InAuP2 (space group C2/m, #12) was studied in DFT-r2SCAN, where its reflectance (λ = 450 nm) equals 46 %, its reflectance (λ = 550 nm) equals 52 %, its reflectance (λ = 633 nm) equals 55 % and its reflectance (λ = 650 nm) equals 55 %.

Within r2SCAN+rVV10, HoNdK2Te4 (space group P2/m, #10) is found to have a first-neighbor distance r(Ho–Te) of 3.09 Å, a first-neighbor distance r(Nd–Te) of 3.17 Å and a first-neighbor distance r(K–Te) of 3.45 Å.

Within r2SCAN+U, TiMn2CoO6 (space group R3, #146) is found to have a B0 of 187 GPa.

As measured, LaMnSi2 (Cmcm) has an ordered moment of 2.07 μB (TbFeSi2 type, for Mn, neutron diffraction). LaMnSi2 (space group Cmcm) was studied in DFT-r2SCAN, where its highest spin moment in any atom-centred sphere equals 3.50 μ_B.

Within DFT-r2SCAN, YIrGe (space group P-62m) is found to have a spectral position of the reflectivity minimum of 540 nm and a reflectivity at the dip wavelength of 38 %.

Within DFT-r2SCAN, Be5Pt (space group F-43m, #216) is found to have a B0 of 174 GPa.

Co2Tl3F7 (space group C2, #5) was studied in DFT-HSE06, where its calculated smallest direct gap equals 4.30 eV and its calculated E_gap with SO coupling equals 4.14 eV.

Pt3NiFe2 (space group Cmmm, #65) was studied in DFT-r2SCAN, where its interband contribution to ε2 at 0.5 eV equals 34, its interband contribution to ε2 at 0.75 eV equals 33, its interband contribution to ε2 at 1 eV equals 32, its interband contribution to ε2 at 1.25 eV equals 35, its interband contribution to ε2 at 1.5 eV equals 30 and its interband contribution to ε2 at 2 eV equals 29.